Simulation summary

compound & case & functional & remark & minimum interatomic distance between N of the adsorbed molecule and Ru of the substrate surface [Å] & height of the precursor Hf atom above the topmost heavy atom of the undisturbed layer [Å] & total Bader charge of the adsorbed molecule [e] \\
\hline
clean Ru(0001) & tetrakis(dimethylamido)hafnium adsorbed on a full inhibitor layer of trichloro(propyl)silane (bound by Si(nPr)Cl3 → SiC3H7Cl* + 2 Cl*; 1.3 per nm²), lateral cell area: 1.57 nm² & r²SCAN+rVV10 & the inhibitors move aside, over an unknown barrier & 2.30 & -1.9 & 0.23 \\